Calculated properties

When Au at an interstitial site in aluminium arsenide (AlAs) is calculated with DD-RSH-CAM, the Au–Al nearest-neighbour bond length for charge +1 is 2.51 Å, the Au–Al nearest-neighbour bond length for charge 0 is 2.49 Å and the Au–Al nearest-neighbour bond length for charge -1 is 2.49 Å.